Simulation summary

With r²SCAN, we obtain for neutral antisite Co on the Li sublattice in LiZrCoGe (space group F-43m) (32-atom cell, from the pure elements) a defect formation energy of 0.78 eV.
With AM05, we obtain for a neutral In interstitial in In2AlAsSb2 (space group I-4m2) (30-atom cell, from the pure elements) (remark: doubtful: it includes the strain energy of another functional's geometry) a defect formation energy of 1.71 eV.
With r2SCAN+rVV10, we obtain for a sheet of Mg2BrI3 (space group Pm) (3 layers) an E_vac − E_VBM of 6.65 eV.
Calculations on the neutral Hf self-interstitial in Hf3Ge (space group P1) (32-atom cell) with HSE06 yield a DOS within ~0.4 eV of E_F of 0.530 states/eV per atom.